Crystal  Symmetry  System  Theory  Volume [Å³ per atom]
Pt₃Co₂Si₁₀  I4/mmm  biaxially strained by +2.4% in the (001) plane  SevenNet-l3i5 (machine-learned potential)  14.8